First-principles data

We ran rev-vdW-DF2//r2SCAN+rVV10 on the reaction La-O-H* + SiH3(NiPr2) → La-O-SiH3* + HNiPr2 (next cycle's ligand exchange; following O-H* + LaCp3 → O-La(C5H5)2* + CpH and then O-La(C5H5)2* + H2O → O-La(C5H5)(OH)* + CpH and then O-La(C5H5)(OH)* + H2O → O-La(OH)2* + CpH; the grafted La is bonded to two O and two OH of the surface) on α-cristobalite SiO2(101) with 4.9 single silanols per nm² (1.63 nm² cell) (remark: not checked against measurements; the reference surface relaxed to a lower form; the starting fragment isn't quite the equation's) and found that its adsorption energy before reaction (negative if bound) is -1.09 eV, its reaction energy (from the separated reactants to the separated products) is -0.49 eV, its reaction energy (from the separated reactants to the separated products, at the best site found) is -0.61 eV, its reaction energy (from the separated reactants to the adsorbed products, before desorption) is -1.20 eV and its desorption energy of the gaseous product is 0.70 eV.